Simulation summary

| crystal | symmetry | theory | result |
|---|---|---|---|
| α-As2Te3 | C2/m | an optimally tuned hybrid (PBE-based) | SR exact-exchange weight from optimal tuning 18.7 %; spatial spread of the Wannier orbital on which the hybrid functional is tuned 5.47 Å² |
| Ba2Sr2Mn2TaSbO11F | I4_1, #80 | DFT (r2SCAN) | largest local moment 3.93 μB; spontaneous magnetization 0.00 T; min(E_non-FM) − E_FM -8 meV per magnetic atom |
| Co2GeS4 | I-42m, #121 | r2SCANh | r2SCANh band gap 2.43 eV; r²SCANh direct–fundamental gap difference 0.10 eV |
| Ni10Co7Fe6Si7O40 | P1 | DFT (r2SCAN) | ΔE_f -1.8 eV per atom |